α-copper indium selenide(110) slab, 4.2 Å thick by PET-OMAD-S (machine-learned potential) => surface energy γ 0.34 J/m²
ZrGa2-type Al₂Ti(010) slab, 12.0 Å thick by DFT-PBE (remark: doubtful: it includes the strain energy of another functional's geometry) => surface energy γ 1.54 J/m²
hexagonal close-packed aluminium(101̄0) slab, 9.9 Å thick by PET-OMat-S (machine-learned potential) => surface energy γ 0.73 J/m²; vs experiment: Al (Fm-3m): mean surface energy 0.98 J/m²
hcp metallic silver(0001) slab (space group P6₃/mmc), 4.8 Å thick by DFT (LDA) (remark: doubtful: it includes the strain energy of another functional's geometry) => surface energy γ 1.15 J/m²; vs experiment: Ag (Fm-3m): mean surface energy 1.14 J/m² (crystal-vapor)
molybdenum mononitride(101) slab (space group I4/mmm), 8.3 Å thick by DFT (LDA) (remark: doubtful: it includes the strain energy of another functional's geometry) => surface energy γ 2.41 J/m²
vanadium metal(110) slab (space group Im3̄m), 10.6 Å thick by EAM (force field) => surface energy γ 2.12 J/m²; vs experiment: V (bcc, Im-3m): mean surface energy 2.5 J/m²
Ga2AlAsSb2 (space group Imm2), (100) surface, 6.4 Å film by PET-MAD-S 1.6 (machine-learned potential) => surface energy γ 0.66 J/m²
GaVC₂ (gallium vanadium carbide) (space group P6₃mc), (112̄0)-oriented surface, 6.6 Å thick by WC (remark: doubtful: it includes the strain energy of another functional's geometry) => surface energy γ 2.03 J/m²
C₂CrMo₃N₂(112̄0) slab (space group P6̄m2), 5.6 Å thick by DFT-r2SCAN (remark: doubtful: it includes the strain energy of another functional's geometry) => surface energy γ 2.87 J/m²
CoPt₂Ni intermetallic (space group Pmmm), (110)-oriented surface, 4.4 Å thick by EAM (force field) (remark: doubtful) => surface energy γ 2.38 J/m²
Ru₂Cu₃Al₅ intermetallic (space group C2/m), (110)-oriented surface, 7.9 Å thick by MACE-MPA-0 (machine-learned potential) => surface energy γ 1.61 J/m²
NbCd3 (space group Pm-3m), (111) surface, 12.2 Å film by DFT-r2SCAN => surface energy γ 1.48 J/m²
Ta₂VC₃ (tantalum vanadium carbide) (space group Immm), (001)-oriented surface, 9.2 Å thick by DFT-PBE (remark: doubtful: it includes the strain energy of another functional's geometry) => surface energy γ 3.53 J/m²
ordered ReSi₀.₅Ge₀.₅(001) slab (space group P2₁), 9.7 Å thick by DFT-PBEsol => surface energy γ 2.44 J/m²
K3P (space group P63/mmc), (0001) surface, 5.1 Å film by DFT-PBE => surface energy γ 0.21 J/m²
ordered Hg₀.₅Zn₀.₅Se(112̄0) slab (space group P3m1), 8.3 Å thick by SevenNet-l3i5 (machine-learned potential) => surface energy γ 0.14 J/m²